Computed values

[PBEsol] TlO₄Br(001) surface in Pnma, film thickness 11.4 Å: specific surface energy = 0.09 J/m^2
[rVV10] Cu₂HfSe₃ in P2₁/m, 2D sheet, layer number N = 1: conduction band minimum below the vacuum level = 4.54 eV
[r2SCAN] Ba₂N₂At in C2/c: a-axis lattice constant = 17.20 Å, b-axis length = 4.480 Å, cell length c = 7.444 Å, ρ_calc = 6.036 g cm⁻³, mean nearest-neighbour distance = 2.276 Å, β (conventional cell) = 100.4 °
[HSE06] KLiCd₃O₄ in Cm, N_O defect (site 1 of 4), 1 in every 12 substituted: a-axis lattice constant = 11.91 Å, b-axis length = 3.639 Å, cell length c = 8.714 Å, mean distance between the dopant and its 4 nearest neighbours = 2.227 Å, volumetric strain based on volume per atom = 0.950 %
[MACE-MPA-0 (machine-learned potential)] SnTaNbO₆ in Cm (remark: without LO-TO splitting): ω_max(Γ) = 801 cm⁻¹
[r2SCAN] ε-tantalum(III) nitride in P-62m, Ir_Ta defect (6-fold site), 1 in every 18 substituted (remark: doubtful: a label or description may not fit the structure that was computed): mean distance between the dopant and its 6 nearest neighbours = 2.277 Å
[PBEsol] Sr3Ga3Si2SbO14 in P321: elastic stiffness constant C13 = 77.22 GPa, elastic stiffness constant C33 = 201.8 GPa, elastic stiffness constant C44 = 50.43 GPa, ν_VRH = 0.311
[r2SCAN+D3(BJ)+SOC] Pt₆PdSn in P4/mmm, neutral Sn_Pt defect (next to 4 Pd and 8 Pt), 32-atom simulation cell: electronic density of states near the Fermi level (within about 0.4 eV) = 0.806 states/eV per atom
[PET-OMAD-S (machine-learned potential)] CaAgBi in Cmc2₁, neutral V_Ag defect, relative to the pure elements, supercell of 24 atoms: ΔEf = 0.27 eV
[optPBE-vdW] Ta₃V₂C₅ in I4/mmm: calculated band gap Eg = 0.00 eV
[PBEsol] Ga₃NAsSb(100) surface in Imm2, film thickness 7.5 Å: specific surface energy = 0.41 J/m^2
[r2SCAN] TlCdCrCl6 in P312: a-axis lattice constant = 6.527 Å, cell length c = 6.998 Å